Simulation summary

* CsNpRhS3 (P21/m, no. 11): r2SCAN+rVV10 DOS at EF with SOC 0.43 per eV per atom
* Ga6MnRu5 (Immm, no. 71): r2SCAN mean Bader atomic volume of manganese 11.5 Å3, mean Bader atomic volume of ruthenium 16.7 Å3, mean Bader atomic volume of gallium 11.4 Å3
* Mg2SbSe (R-3m): r2SCAN worst-axis resistivity scaling figure of merit ρ0 × λ 712 ×10⁻¹⁶ Ω m²
* Fe2Mo (Fd-3m, no. 227): r2SCAN bare intraband plasma frequency ħω_p 4.22 eV, lowest plasmon frequency 9.82 eV, solar-weighted absorptance of an optically thick sample 38 %, visible light transmittance of a 10 nm film 11 %, mean interband ε″ (800–2500 nm) 42
* Ca5CrN5 (C2/m, no. 12): r2SCAN 46 component of the elastic stiffness tensor in Voigt notation -1.5 GPa
* AgAu2PdSn6 (P21/c, no. 14): r2SCAN Bader partial charge averaged over Pd sites -0.64 e, Bader partial charge averaged over Ag sites -0.30 e, Bader partial charge averaged over Au sites -0.78 e, Bader partial charge averaged over Sn sites 0.42 e
* Sr2IrInC (P4/mmm): r2SCAN volume 24 Å³ per atom
* IrRh4Sn3Sr2 (P-4m2, no. 115): r2SCAN nearest-neighbour Rh–Ir distance 2.59 angstrom, nearest-neighbour Rh–Sn distance 2.59 angstrom, nearest-neighbour Sr–Rh distance 3.41 angstrom